HSEsol+SOC gives LaPb (space group Pm-3m) a density of states within about 0.2 eV of the Fermi level of 1.020 states/eV per atom and a mean Fermi velocity of 4.307 10⁵ m/s.

PBEsol+D3 predicts that Li₂MgSi (space group F-43m) (remark: doubtful: the gap is so narrow that the bands may be crossed or inverted) has a computed smallest direct gap of 1.993 eV.

MACE-MPA-0 (machine-learned potential) predicts that Cu6Fe2ZrS8 (space group P-4m2) (remark: not the ground state) has a lowest optical phonon at the zone centre (negative if imaginary) of 51.58 cm⁻¹.

PET-OMAD-S (machine-learned potential) predicts that HfV₃Ga₂C₂ (space group P3m1) has a bulk modulus of 158 GPa.